crystal; symmetry; case; method; remark; result
aqueous SiCl(OH)2-Cl + F⁻ reaction (Si–Cl scission); -; with 3 extra explicit water molecules and 1 M etchant, via an associative route; DLPNO-CCSD(T)/CBS//B3LYP-D4 plus ωB97M-V/SMD solvation; "this method missed its lab check; the change with temperature is unreliable"; log10 of the pseudo-first-order Eyring rate constant per bond in s⁻¹ at 80 °C and 1 mol/L etchant 5.9
the reaction BF* + H* → HF* + B* on W(110); -; -; rev-vdW-DF2; "this method missed its lab check; only an estimate, as no saddle converged"; energy barrier measured from the isolated adsorbed reactants 2.51 eV
C; Fd-3m; F on C's site, neutral, 1 unpaired electron, 1e20 defects/cm³; PBEsol (partly with r²SCAN force constants) + T-matrix and Boltzmann transport; "the same calculation in r2SCAN missed its lab check; leaves out scattering by the defect's spin or reorientation; from a small supercell, whose images affect the defect strongly"; "mean phonon-defect scattering rate at 4 THz (force-constant perturbation only) 0.65 ns⁻¹; mean phonon-defect scattering rate at 6 THz (force-constant perturbation only) 4.2 ns⁻¹; mean phonon-defect scattering rate at 8 THz (force-constant perturbation only) 24 ns⁻¹; mean phonon-defect scattering rate at 12 THz (force-constant perturbation only) 200 ns⁻¹; mean phonon-defect scattering rate at 16 THz (force-constant perturbation only) 140 ns⁻¹; mean phonon-defect scattering rate at 24 THz (force-constant perturbation only) 120 ns⁻¹"
gaseous MoCl5; -; name: molybdenum pentachloride; binary-encounter-Bethe (BEB) theory on Hartree-Fock orbitals with an ωB97M-V threshold; "not checked against measurements; its ionization threshold is unsure; Hartree-Fock's electronic state may differ from DFT's"; "total electron impact ionisation cross-section at 70 eV 18.4 Å²; total electron impact ionisation cross-section at 100 eV 17.8 Å²; total electron impact ionisation cross-section at 200 eV 14.1 Å²; total electron impact ionisation cross-section at 500 eV 8.18 Å²; total electron impact ionisation cross-section at 1000 eV 4.94 Å²"
SiO2(101) (α-cristobalite, single SiOH: 4.9 nm⁻²); -; "C atom (in a molecule with no bond to the surface; bonded to H, O and C) of intact adsorbed benzaldehyde, surface coverage 0.61 nm⁻²"; HSE06 ΔSCF on r²SCAN+rVV10 geometries; "its lab check passed, but had no case like this; less sure, as electrons probably drifted into a level that the hole pulls down"; binding energy Eb of the carbon 1s level with respect to the vacuum level of the surface without adsorbates (calibrated to one measured line) 293.54 eV
CH3CH(CH3)OH on the silicon-terminated (021) surface of C49-phase TiSi2 (lattice parameters a < c < b); -; -; detailed balance with unit sticking on optB88-vdW//rev-vdW-DF2; the same calculation in rev-vdW-DF2 missed its lab check on binding energies; "log10 of the rate constant for desorption in s⁻¹ at 200 °C 9.8; log10 of the rate constant for desorption in s⁻¹ at 300 °C 10.9; log10 of the rate constant for desorption in s⁻¹ at 400 °C 11.6"
HfCl4 + CH3 → HfCl3 + CH3Cl (abstraction, gas phase); -; -; PW6B95-D3(BJ)//ωB97X-D3(BJ); "the same calculation in ωB97M-V missed its lab check on activation energies; the saddle lies below the separated products; strong spin-orbit coupling is left out"; activation enthalpy at 298 K relative to the separated reactants on the doublet surface 107.0 kJ/mol
monoclinic (P21/c) HfO2 with La on 6.25% of the cation sites, Gd on 6.25% of the cation sites and compensating vacancies on 3.12% of the O sites; -; stress-free, one quasi-random Hf28La2Gd2O62 cell; GGA-PBEsol; not checked against measurements; "smallest of the three pseudocubic lattice parameters 5.144 Å; middle pseudocubic lattice parameter 5.222 Å; length of the longest pseudocubic cell edge 5.304 Å"